Simulation summary

HSE06 gives CsHBr2 in Immm a calculated band gap of 5.6 eV.
r2SCAN+D4 gives Ho3O4Cl in C2/m (remark: 4f moments left out) a net magnetic moment of 0.0 μB/atom.
r2SCAN+rVV10 predicts that BaAu4Sb2 in R-3m has a formation energy of -0.4 eV/atom.
PBEsol gives HfZr2N3 in R-3m a phonon-limited resistivity at 300 K along the best direction of 14.49 μΩ cm, a ratio of the highest to the lowest resistivity by direction of 2.97, a phonon-limited resistivity at 77 K by Ziman's formula of 2.12 μΩ cm, a rise of the phonon-limited resistivity with temperature at 300 K of 0.45 % per K, a Drude lifetime of the electrons at 300 K of 8.9 fs and a plasma energy in PBEsol of 4.60 eV.
r2SCAN+rVV10 predicts that RbIBr2 in Pnma has a net magnetic moment of 0.0 μB/atom.
r2SCAN predicts that Mg3Ga2Al4 in P-62m has a net magnetic moment of 0.0 μB/atom.
r2SCAN+rVV10 gives LaAu4 in I4/mmm a net magnetic moment of 0.0 μB/atom.
r2SCAN+rVV10 predicts that Na2SiO3 in Cmc21 has a net magnetic moment of 0.0 μB/atom.